DFT (PBEsol) run on YHf3N4 (P63/mmc), interstitial F finished: binding energy (BE) of one additional F atom = 1.73 eV, volume occupied by a single inserted F atom = 10.2 Å^3, difference in total cell magnetic moment (with minus without one interstitial F atom) = 0.00 μ_B
DFT (r2SCAN) run on Zr6N (P-31m, #162), F at an interstitial site finished: binding energy (BE) of one additional F atom = 4.50 eV, volume occupied by a single inserted F atom = 4.2 Å^3, difference in total cell magnetic moment (with minus without one interstitial F atom) = 0.00 μ_B
DFT (r2SCAN) run on Zr15N16 (P-1, #2), F at an interstitial site finished: binding energy (BE) of one additional F atom = 1.64 eV, volume occupied by a single inserted F atom = 7.9 Å^3, difference in total cell magnetic moment (with minus without one interstitial F atom) = 0.00 μ_B
DFT (r2SCAN) run on SrPr4Sn15 (P4/mmm, #123), F at an interstitial site (remark: sensitive to the k-mesh) finished: binding energy (BE) of one additional F atom = 3.41 eV